{"compound": "Al2Cu", "space_group": "#140", "system": "He diffusing interstitially, highest saddle point on the [001] migration path, He adjacent to 4 Al and 4 Cu", "method": "r²SCAN", "shortest He-Al interatomic distance [Å]": 2.33, "shortest He-Cu interatomic distance [Å]": 2.99, "distance from He to the nearest ideal Al lattice site [Å]": 1.81, "He hop length [Å]": 2.40}